First-principles data

At the HSE06+D3 level, boron monoselenide (R-3m) shows a calculated band gap of 2.83 eV.
According to PBEsol+SOC, MnAs2 (Pnnm) has a net magnetic moment of 0.33 μB/atom.
At the PBEsol+DMFT level, hexagonal chromium disilicide shows a largest lasting moment of a d shell in the paramagnet of 0.000 μB and a largest instantaneous moment of a d shell of 1.799 μB.
According to optB88-vdW, Ta2NbWC3 (R3m) (remark: doubtful: it includes the strain energy of another functional's geometry) has a formation energy of -0.48 eV/atom.
At the PBEsol level, Ag2Cu3 (C2/m) shows a volume of 13.5 Å³/atom.
At the r2SCAN level, Mg2AuGaSe4 (I-42m) shows a formation energy of -0.92 eV/atom.
According to r²SCAN+SOC, V4NbC4 (I4/m) has a volume of 10.3 Å³/atom.
At the HSE06 level, ZrAs (P63mc) shows a density of states within about 0.2 eV of the Fermi level of 1.513 states/eV per atom and a mean Fermi velocity of 1.684 10⁵ m/s.
According to LDA, LiCaAs (P-6m2) has a calculated smallest direct gap of 1.094 eV.
At the CAM-B3LYP level, CdSiPBi (I2_12_12_1) (+1.2% strain applied along the [010] axis) shows a calculated smallest direct gap of 2.597 eV, an energy relative to the unstrained cell of 0.761 meV/atom and a uniaxial stress, positive in tension of 0.776 GPa.
At the PBEsol level, Zr3C (Immm) shows a density of states within about 0.2 eV of the Fermi level of 0.864 states/eV per atom, a mean Fermi velocity of 2.784 10⁵ m/s, a Drude plasma energy (mean over directions) of 3.552 eV and a resistivity times mean free path, ρλ (mean over directions) of 13.86 10⁻¹⁶ Ω m².
According to PBEsol, Mo2RuNi (Cmmm) has a formation energy of 0.02 eV/atom.